Calculated properties

crystal  symmetry  case  method  result
ScBN2  R-3m  -  r2SCAN+D3(BJ)-ATM  lowest optical phonon at the zone centre (negative if imaginary) -536.2 cm⁻¹; mean electronic relative permittivity 9.835
AgCo  Pmmn, #59  constrained to the AgAl lattice  MACE-MPA-0 (machine-learned potential)  lowest optical phonon at the zone centre (negative if imaginary) -51.55 cm⁻¹
Cd2SeTe  R3m, #160  -  bond-order (force field)  lowest optical phonon at the zone centre (negative if imaginary) 56.01 cm⁻¹
Os  P63/mmc  -  DFT (LDA)  lowest optical phonon at the zone centre (negative if imaginary) 168.8 cm⁻¹